Computed values

Q: What does DFT (r2SCAN) give for Ca2Ir2In3Ga (space group Cm)?
A: The wavelength (dip in reflectance) is 490 nm and the reflectance (dip in reflectance) is 47 %.

Task: estimate the DFT (r2SCAN) result for Ti2NiN (space group Cmcm).
Answer: plasma frequency 3.54 eV, rms Fermi velocity 2.60 ×10⁵ m/s, resistivity times mean free path 11.1 ×10⁻¹⁶ Ω m², lowest plasma frequency 3.21 eV, highest plasma frequency 3.81 eV and resistivity times mean free path along best axis 10.4 ×10⁻¹⁶ Ω m²

Task: estimate the hybrid DFT (HSE06) result for Ca3Ni3PdO8 (calcium nickel palladium oxide) (space group R-3m).
Answer: sizes of the largest moments within atomic spheres (Ni) 1.72 μB and sizes of the largest moments within atomic spheres (O) 0.13 μB

Task: estimate the DFT (r2SCAN) result for ScGaSn2 (space group P4/mmm).
Answer: mean Bader basin volume (Sc) 12.8 Å³, mean Bader basin volume (Ga) 21.7 Å³ and mean Bader basin volume (Sn) 26.7 Å³